First-principles data

- In2S [P31m, no. 157], (10-10) surface plane, 17.1 Å thick film: DFT-LDA electron affinity 4.23 eV
- delafossite CuInO2 [R-3m], W substituting for In, 1 in 7: SOGGA11 (remark: doubtful: the moment doesn't fit the electron count, so bands are partly filled on this k-mesh) net spin moment of the cell 2.404 μB, largest spin moment on one atom 1.680 μB
- ZnV2O4 [R3m, no. 160], neutral missing oxygen atom (Va_O) (site 4 of 4), 28-atom host supercell: WC net spin moment of the cell 16 μB, largest spin moment on one atom 2.120 μB
- LaZnAl [Imm2, no. 44], neutral missing lanthanum atom (V_La) (site 1 of 2), 24-atom host supercell: r2SCAN meta-GGA (remark: doubtful: the average over energy may be far from the value at the Fermi level itself, and can even change the other way) density of states within about 0.4 eV of the Fermi level 0.492 states/eV per atom
- TaFe2Pt [I-4m2, no. 119], (100) surface plane, 7.4 Å thick film: HSE06 hybrid DFT calculated band gap 0.00 eV
- La3CdO4 [Pm-3m, no. 221], oxygen-site phosphorus (P_O) (next to 6 La), 12.5% P substitution: r2SCAN meta-GGA density of states within about 0.4 eV of the Fermi level 0.351 states/eV per atom
- IrCo4 [I4/m, no. 87]: PBEsol+SOC density of states within about 0.2 eV of the Fermi level 1.561 states/eV per atom, largest spin moment on one atom 1.565 μB, largest orbital moment on one atom, in size 0.099 μB
- Pt3Ag [C2/m], neutral Ag-on-Pt antisite (next to 3 Ag and 9 Pt), 36-atom cell: r2SCAN meta-GGA density of states within about 0.4 eV of the Fermi level 0.970 states/eV per atom
- La2Ni2Ga [C2/c, no. 15], gallium-site zinc (Zn_Ga), 1/6 substitution: r2SCAN meta-GGA substitution energy 0.69 eV
- Sc2ZnAl [P4/mmm, no. 123]: WC density of states within about 0.4 eV of the Fermi level 0.651 states/eV per atom
- Sc4RuAg3 [P4/mmm, no. 123]: PET-MAD-S 1.6 (machine-learned potential) volume 19.0 Å³ per atom
- KFeO2 [I-42d, no. 122], iron-site lead (Pb_Fe), 1/8 substitution: r2SCAN meta-GGA net spin moment of the cell 4 μB, largest spin moment on one atom 3.663 μB